| Compound | Space group | Case | Functional | Remark | Result |
|---|---|---|---|---|---|
| BiSSbTe2 | - | neutral antisite Sb on the Te sublattice (next to 2 Bi and 1 Sb) in a sheet, 20-atom simulation cell | optB86b-vdW | doubtful: the moment doesn't fit the electron count, so bands are partly filled on this k-mesh | total spin moment m_s of the cell 0.601 μ_B; maximum local spin moment 0.046 μ_B |
| HfSiO4 | Cmmm | P substituting for O (next to 1 Si), 25% P | r2SCAN | - | total spin moment m_s of the cell 1 μ_B; maximum local spin moment 0.423 μ_B |
| cubic CrW3 | Fm-3m, No. 225 | - | PBE | - | calculated bandgap energy 0.00 eV |
| Zr2Si | I4/mcm | (101) surface, 10.3 Å film | SevenNet-l3i5 (machine-learned potential) | - | surface energy σ 1.72 J/m² |